First-principles data

dissociation of CCHCHCHC* into CHCHCHC* and C* on Si-terminated C49 TiSi$_2$(021) (lattice parameters a < c < b)
functional: r2SCAN+rVV10//rev-vdW-DF2
remark: the same calculation in rev-vdW-DF2 missed its lab check
activation energy (E$_a$) relative to the adsorbed reactant state: 1.11 eV

surface reaction HI(ads) → H(ads) + I(ads) on Si-terminated TaSi$_2$(10-12)
functional: rev-vdW-DF2
remark: this method missed its lab check
activation energy (E$_a$) relative to the adsorbed reactant state: 0.04 eV
energy of the activated complex relative to the reactant in the gas phase: -0.29 eV

SiSiSi(a) → Si$_2$(a) + Si(a) on the Rh(111) facet
functional: RPBE//rev-vdW-DF2
remark: an adsorbate's atoms are at most weakly bonded to each other
activation energy (E$_a$) relative to the adsorbed reactant state: 0.16 eV

elementary step CHCHC* → CHCC* + H* on the N-terminated (10-11) surface of ε-phase TaN
functional: optB88-vdW//rev-vdW-DF2
remark: the same calculation in rev-vdW-DF2 missed its lab check; a much lower path may exist
activation energy (E$_a$) relative to the adsorbed reactant state: 1.59 eV

CH$_3$C(O)CHO(a) → CH$_3$C(O)CO(a) + H(a) on the Cu(111) facet
functional: optB88-vdW//rev-vdW-DF2
remark: the same calculation in rev-vdW-DF2 missed its lab check
activation energy (E$_a$) relative to the adsorbed reactant state: 1.12 eV
energy of the activated complex relative to the reactant in the gas phase: -0.05 eV

the reaction Al(CH3)(Cp)* → Al(Cp)* + CH3* on Al-terminated RuAl(100)
functional: optB88-vdW//rev-vdW-DF2
remark: the same calculation in rev-vdW-DF2 missed its lab check; the saddle has no imaginary mode on a rigid slab
activation energy (E$_a$) relative to the adsorbed reactant state: 0.50 eV

*Al(CH$_3$CH(CH$_2$)CH$_3$)3I → *Al(CH$_3$CH(CH$_2$)CH$_3$)2I + *CH$_3$CH(CH$_2$)CH$_3$ on Al$_3$Ta(110) (Al-terminated)
functional: rev-vdW-DF2
remark: this method missed its lab check; only an estimate, as no saddle converged
activation energy (E$_a$) relative to the adsorbed reactant state: 0.53 eV

reaction Al(acac)(CH3)2* → Al(CH3)2* + acac* on Ru(10-15), acac: acetylacetonate
functional: optB88-vdW//rev-vdW-DF2
remark: the same calculation in rev-vdW-DF2 missed its lab check; only an estimate, as no saddle converged; further bonds break past the saddle
activation energy (E$_a$) relative to the adsorbed reactant state: 0.15 eV
energy of the activated complex relative to the reactant in the gas phase: -2.55 eV

the reaction MoO(OH)* → MoO2* + H* on Mo(110)
functional: r2SCAN+rVV10//rev-vdW-DF2
remark: the same calculation in rev-vdW-DF2 missed its lab check
activation energy (E$_a$) relative to the adsorbed reactant state: 0.72 eV

reaction cyclo[CH2CH2CH2CH2CH]* → cyclo[CH2CH2CH2CHCH]* + H* on Ni/Si-terminated NiSi(010) (axes b < a < c)
functional: RPBE//rev-vdW-DF2
activation energy (E$_a$) relative to the adsorbed reactant state: 1.10 eV

reaction TiCpNCl2* → TiNCl2* + (Cp)* on N/Ti-terminated TiN(100)
functional: r2SCAN+rVV10//rev-vdW-DF2
remark: the same calculation in rev-vdW-DF2 missed its lab check
activation energy (E$_a$) relative to the adsorbed reactant state: 1.91 eV

the reaction MoO(NH3)Cl3* → MoO(HCl)(NH2)Cl2* on Mo/N-terminated β-Mo2N(001)
functional: RPBE//rev-vdW-DF2
activation energy (E$_a$) relative to the adsorbed reactant state: 1.37 eV

reaction CN* → C* + N* on Si-terminated tetragonal MoSi2(112)
functional: r2SCAN+rVV10//rev-vdW-DF2
remark: the same calculation in rev-vdW-DF2 missed its lab check; the surface itself rearranges; a much lower path may exist
activation energy (E$_a$) relative to the adsorbed reactant state: 2.08 eV

surface reaction Al(CH$_3$CH(CH$_2$)CH$_3$)2F(ads) → Al(CH$_3$CH(CH$_2$)CH$_3$)F(ads) + CH$_3$CH(CH$_2$)CH$_3$(ads) on NiAl(110) with mixed Al/Ni termination
functional: optB88-vdW//rev-vdW-DF2
remark: the same calculation in rev-vdW-DF2 missed its lab check
activation energy (E$_a$) relative to the adsorbed reactant state: 0.37 eV
energy of the activated complex relative to the reactant in the gas phase: -1.50 eV

surface reaction Al(CH$_3$CH(CH$_3$)O)I(ads) → AlI(ads) + CH$_3$CH(CH$_3$)O(ads) on aluminum-terminated Al$_3$Ti(110)
functional: RPBE//rev-vdW-DF2
remark: the saddle has no imaginary mode on a rigid slab
activation energy (E$_a$) relative to the adsorbed reactant state: 0.85 eV

the reaction CH3NH2* → CH2NH2* + H* on Al/Rh-terminated RhAl(110)
functional: rev-vdW-DF2
remark: this method missed its lab check
activation energy (E$_a$) relative to the adsorbed reactant state: 0.93 eV
energy of the activated complex relative to the reactant in the gas phase: -0.14 eV